Computed values

r²SCAN+rVV10 predicts that a substrate-free HfO₂ film with a thickness of 8 cation layers, cut parallel to the (110) plane of the polar Pca21 crystal (polar axis [001], NH occupying surface O sites at a coverage of 1 per 36 Å² on each face) (remark: not checked against measurements) has a mean bond length in cation layer 1 (counted from the surface, mean of both faces) of 2.074 Å, a mean bond length in cation layer 2 (counted from the surface, mean of both faces) of 2.127 Å, a mean bond length in cation layer 3 (counted from the surface, mean of both faces) of 2.128 Å and a mean bond length in cation layer 4 (counted from the surface, mean of both faces) of 2.130 Å.
r²SCAN+rVV10 predicts that a substrate-free Hf₀.₅Zr₀.₅O₂ film 4 cation layers thick, cut parallel to the (211) plane of the antipolar Pbca crystal (orientation given in the axes of a 10.0 × 5.2 × 5.1 Å cell, Hf planes alternating with Zr planes, both faces clean) (remark: not checked against measurements) has a mean bond length in cation layer 1 (counted from the face with the higher vacuum level) of 2.118 Å, a mean bond length in cation layer 2 (counted from the face with the higher vacuum level) of 2.140 Å, a mean bond length in cation layer 3 (counted from the face with the higher vacuum level) of 2.140 Å and a mean bond length in cation layer 4 (counted from the face with the higher vacuum level) of 2.118 Å.
r²SCAN+rVV10 predicts that a substrate-free ZrO₂ film 8 cation layers thick, cut parallel to the (110) plane of the monoclinic P21/c crystal (1×2 lateral cell, bare surfaces) (remark: not checked against measurements) has a mean bond length in cation layer 1 (counted from the surface, mean of both faces) of 2.079 Å, a mean bond length in cation layer 2 (counted from the surface, mean of both faces) of 2.137 Å, a mean bond length in cation layer 3 (counted from the surface, mean of both faces) of 2.134 Å and a mean bond length in cation layer 4 (counted from the surface, mean of both faces) of 2.139 Å.